DFT results

crystal & symmetry & system & functional & remark & defect formation energy [eV] \\
\hline
CuCoNiS4 & Imma & neutral Ni-on-S antisite (next to 1 Co, 1 Cu and 2 Ni), 28-atom cell, from the pure elements & MACE-MPA-0 (machine-learned potential) & - & 2.36 \\
monoclinic La$_2$Au$_7$Al$_3$ & P2/m, no. 10 & neutral B interstitial defect, 24-atom cell, chemical potentials of the pure elements & DFT (r2SCAN) & - & 1.84 \\
orthorhombic ScTi$_3$ & Pmmn, no. 59 & neutral Sc-on-Ti antisite defect (site 1 of 2), Ti-rich environment, 32 atoms per supercell & DFT (r2SCAN) & - & 0.02 \\
monoclinic PbSn$_3$S$_4$ & Pm, no. 6 & neutral Sn vacancy (site 1 of 3), 32-atom cell, chemical potentials of the pure elements & PET-OMAD-S (machine-learned potential) & doubtful: it includes the strain energy of another functional's geometry & 1.74 \\
orthorhombic Rh$_5$Ga$_2$Ge & Pbam, no. 55 & neutral Ge-on-Ga antisite defect, 32-atom cell, chemical potentials of the pure elements & PET-OMAD-S (machine-learned potential) & - & 0.04 \\
trigonal ordered PtSe$_{1.6}$Te$_{0.4}$ & P$\bar{3}$m1, no. 164 & neutral Pt vacancy (site 2 of 3), 45-atom cell, chemical potentials of the pure elements & r²SCAN+D3(BJ) & - & 2.18 \\
cubic MnRuCoSi & F$\bar{4}$3m, no. 216 & neutral Co vacancy, 32-atom cell, chemical potentials of the pure elements & mBEEF & doubtful: it includes the strain energy of another functional's geometry & 1.77 \\
Sc3Rh2PdGa3 & P31m & neutral Sc-on-Rh antisite, 27-atom cell, from the pure elements & DFT-PBEsol & - & 2.32 \\